compound; symmetry; method; result; experiment
Sr2Ag5Ga3; P-4m2; r²SCAN; bulk modulus 61 GPa; -
C7H6ClNO; P21/c; r2SCAN+rVV10 shifted to the HSE06 gap; "refractive index at long wavelengths 1.86; electronic permittivity 3.44; refractive index at 589 nm 1.93; birefringence at long wavelengths 0.487; birefringence at 589 nm 0.590; Abbe number 14"; -
RhAsTe; P213; r²SCAN; bulk modulus 129 GPa; -
TiZn4; Imma; r²SCAN; "colour CIELAB (L*) 75; colour CIELAB (a*) 1; colour CIELAB (b*) 7; colour CIELAB (C*) 7"; -
ZrV5P3; P21/m; r²SCAN; "mean Bader basin volume (Zr) 13.7 Å³; mean Bader basin volume (V) 10.7 Å³; mean Bader basin volume (P) 18.4 Å³"; -
TiNbPdZn; P4mm; r²SCAN; "plasma frequency 3.95 eV; rms Fermi velocity 3.44 ×10⁵ m/s; resistivity times mean free path 12.7 ×10⁻¹⁶ Ω m²; lowest plasma frequency 3.65 eV; highest plasma frequency 4.09 eV; resistivity times mean free path along best axis 10.9 ×10⁻¹⁶ Ω m²"; -
CrFeIr6; P4/mmm; r²SCAN; calculated band gap 0.00 eV; -
phosphorus(V) sulfide (P4S10); P-1; r2SCAN+rVV10; formation energy -0.21 eV/atom; formation enthalpy -309.2 kJ/mol (298 K)
Ba3Ag2PuO9; P-3m1; r²SCAN; "mean Bader basin volume (Ag) 12.9 Å³; mean Bader basin volume (Ba) 23.2 Å³; mean Bader basin volume (Pu) 12.6 Å³; mean Bader basin volume (O) 13.2 Å³"; -
VP4O12; P21; r2SCAN+U; "elastic constant (C44) 20.4 GPa; elastic constant (C55) 23.7 GPa; elastic constant (C66) 31.7 GPa; elastic constant (C15) 16.7 GPa; elastic constant (C25) -3.0 GPa; elastic constant (C35) 9.5 GPa"; -
Ca2RhC2; P-3m1; r²SCAN; bulk modulus 78 GPa; -
rubidium cobalt trifluoride (RbCoF3); Cmcm; r2SCAN+U; magnetic moment 0.20 μB/atom; -
Sr2IrZn2; C2/m; r²SCAN; "absorption of a small sphere in water (400 to 700 nm) 21 μm²/μm³; absorption of a small sphere in water (700 to 1350 nm) 9.1 μm²/μm³"; -
InTaVO6; C2/c; r2SCAN+U; volume 11.5 Å³/atom; -
Au2TiTe3; C2/m; r2SCAN+rVV10; "electrons per atom (filled shells, Te 5p) 4.4; band centre from the valence band top (filled shells, Te 5p) -3.40 eV"; -
CaPdIn3; Pnma; r²SCAN; resistivity times mean free path along worst axis 45.3 ×10⁻¹⁶ Ω m²; -